| compound | symmetry | system | theory | remark | result |
|---|---|---|---|---|---|
| the gas-phase dissociative electron attachment e⁻ + Mg(vinyl)Cl → MgCl⁻ + C2H3 | - | - | CCSD(T)//ωB97X-D3(BJ) | not checked against measurements | minimum energy thermochemically required for the reaction at 0 K 1.49 eV |
| amorphous Si3N4 with 4.3 NH2 and 4.3 NH per nm² | - | reaction N-H* + HfCl4 → N-HfCl3* + HCl at a full inhibitor layer of HCOOH (bound by HCOOH + NH2* → CHO2* + NH3; 4.3 per nm²), less one molecule per cell,, 1.16 nm² cell, gas at 10 Pa | transition-state theory on ωB97M-V//r2SCAN+rVV10 | not checked against measurements; its edge-sharing tetrahedra may be unusually reactive; one patch of a glass that a learned potential made; the slab has a lower form; with estimated vibrations | log10 of the site-normalised net rate (s⁻¹) at 150 °C, parallel reactions not considered -6.3; log10 of the site-normalised net rate (s⁻¹) at 250 °C, parallel reactions not considered -2.5; log10 of the site-normalised net rate (s⁻¹) at 350 °C, parallel reactions not considered -0.3 |
| wurtzite Al0.67Sc0.33N co-doped with Zn (2.08% of cation sites) and Si (2.08% of cation sites) | - | stress-free, one quasi-random Al30Sc16SiZnN48 cell, single domain | r2SCAN meta-GGA | the same calculation in r2SCAN+rVV10 missed its lab check | d33 20.2 pm/V; d31 -7.3 pm/V; d15 -2.4 pm/V; clamped-film piezoelectric coefficient d33,f along c 11.32 pm/V |
| bare Mo(110) | - | C atom (in C8H13Pt; bonded to 3 H and Pt) of the adsorbed product of the step Pt(MeCp)Me3 → Pt(MeCp)Me2* + Me*, coverage 0.89 per nm² | r2SCAN on r2SCAN+rVV10 geometries | the product may have lower forms | Bader effective charge of carbon in the ground state -0.14 e |
| SiO2/Si(001) (model 3) | - | Si atom (bonded to 3 O at 1.63 to 1.65 Å and 1 Si at 2.39 Å; 1.8 Å from the defect's centre; 0.1 Å into the amorphous SiO2 from the interface) at a Si vacancy (charge 0; 0.6 Å into the Si from the interface) in a stack | HSE06 ΔSCF | atoms' shifts narrowly missed their lab check; one small model of the interface; includes a wider rearrangement of the stack; atoms move off their sites; the frozen core made Si's shifts 12% too large in test molecules; includes this model's interface dipole | Si 2p binding energy minus its mean over interior atoms of the silicon without the defect 2.99 eV |
| fluorosilicate glass (SiOF) with 7% F (modelled as Si36F8O68) | - | reaction Si-F + HCl → Si-Cl + HF of one molecule with one Si-F bond, at one 1.57 Å bond picked as typical, with the attacked Si bonded to 1 F and 3 O, and the leaving F to 1 Si | transition-state theory on r2SCAN+rVV10 | not checked against measurements; the glass is a bond-switching model; no tunnelling or back reaction | log10 of the attempt frequency in s⁻¹ at 900 °C, including the zero-point energy factor 11.1 |
| HfO2(-111) (monoclinic, fluorinated surface, 18.3 F/nm²) | - | reaction HfBr* + 3 F* → Hf vacancy + HfF3Br(g) at a top Hf atom (originally bonded to already come out onto the surface, 6.3 Å from its site, and has 6 F), in a rebuilt form of the surface, 1.31 nm² cell | RPBE//r2SCAN+rVV10 | not checked against measurements; the surface has many rebuilt forms, and lower ones may exist; the surface is metastable, as it has a lower form | energy required for desorption of the etch product 1.29 eV |
| low quartz (silicon(IV) oxide) | - | Ce substituting for Si (Ce_Si) | HSE06 hybrid DFT | a further charge may be stable; not checked against measurements | lowest charge state that is stable -1 e |
| monoclinic CaPtSi | P21/c | r2SCAN structure, axes b < a < c | PBEsol + Boltzmann transport with a constant mean free path | not checked against measurements | transverse orbital magnetoresistance ratio averaged over three axes for field times mean free path of 100 T nm 1.4 %; transverse orbital magnetoresistance ratio averaged over three axes for field times mean free path of 1000 T nm 58 %; ordinary (orbital) longitudinal magnetoresistance averaged over three axes at a field–mean-free-path product of 100 T nm 0.52 %; ordinary (orbital) longitudinal magnetoresistance averaged over three axes at a field–mean-free-path product of 1000 T nm 13 % |
| baddeleyite (zirconium(IV) oxide) | - | Te substituting for O (Te_O), on the O site with 4 Zr neighbours at a mean 2.21 Å, net spin 0 μB at charge +6 and 1 μB at charge +5 | r2SCAN meta-GGA | it has rearranged away from the named sites; one charge is never the lowest (negative U); an unsure charge correction; one vibration describes it poorly; such values missed their lab check | Huang-Rhys parameter for charge state +6, from the relaxed geometry of charge state +5 25; energy of the effective phonon mode at charge +6, 1D configuration coordinate for the +6/+5 transition 50 meV; Huang-Rhys parameter for charge state +5, from the relaxed geometry of charge state +6 56; energy of the effective phonon mode at charge +5, 1D configuration coordinate for the +6/+5 transition 33 meV; spectral width of the emission at T = 0 K (e⁻ capture, initial q = +6) 0.42 eV |
| gaseous GaCl2(dmae) | - | name: dichloro(2-dimethylaminoethoxo)gallium | binary-encounter-Bethe (BEB) theory on Hartree-Fock orbitals with an ωB97M-V threshold | not checked against measurements | maximum of the total ionization cross section σ_ion(E) for electron collisions 21.4 Å²; peak position of the electron-impact ionization cross section 80 eV |
| Ru(0001) with a quarter monolayer of atomic oxygen adsorbed at hcp hollows in a (2×2) arrangement | - | C atom (bonded to 3 H and N; one of 8 alike) of intact adsorbed Mo(NMe2)4, coverage 0.99 per nm² | r2SCAN on r2SCAN+rVV10 geometries | partly dissociated, with a bond stretched by over 18% | Bader effective charge of carbon in the ground state 0.27 e; Bader charge on core-ionised C, counting the hole's positive charge -0.81 e; ΔN_Bader of the adsorbate (core-hole state minus ground state, overestimates charge transfer) 0.63; max–min spread in initial-state C 1s chemical shifts among like atoms 0.85 eV |